Calculated properties

tetragonal As4CdGa2Si (I-42m, no. 121); r²SCAN; energy of formation: -0.32 eV per atom